DFT results

HSE06 ΔSCF on r2SCAN+rVV10 geometries gives a Xe atom (no bond to the surface) of reacted XeF2 (split into Xe (with no bond to the surface), F (on Si) and CH3F (with CH3 from the slab, with no bond to the surface)) on (101)-oriented α-cristobalite SiO2 with surface concentrations of 2.4 × 10¹⁴ OSi(CH3)3/cm² and 2.4 × 10¹⁴ OH/cm² (θ = 0.61 nm⁻²) (remark: not checked against measurements; one of several forms of this termination; other products may be lower) a shift in Xe 3d5/2 core ionisation energy relative to xenon attached to 2 F in XeF2 gas of -4.65 eV.
HSE06 ΔSCF on r2SCAN+rVV10 geometries predicts that a Xe atom (no bond to the surface) of reacted XeF2 (split into Xe (with no bond to the surface) and 2 × F (on Si)) on amorphous Si3N4 slab terminated by NH2 (4.3 nm⁻²) and NH (4.3 nm⁻²) (θ = 0.86 nm⁻²) (remark: not checked against measurements; one small patch, and a learned potential made the glass; the surface is metastable, as it has a lower form; other products may be lower) has a shift in Xe 3d5/2 core ionisation energy relative to xenon attached to 2 F in XeF2 gas of -4.75 eV.